Calculated properties

[ωB97X-D3(BJ)] gaseous Y(OH)(OEt)2⁺, doublet, cation of: diethoxo(hydroxo)yttrium: shortest centre–ligand Y–O bond distance = 1.960 Å, largest Y–O separation between centre and ligand = 2.330 Å, O-Y-O bond angle (min.) = 104 degrees, widest O–Y–O angle = 119 degrees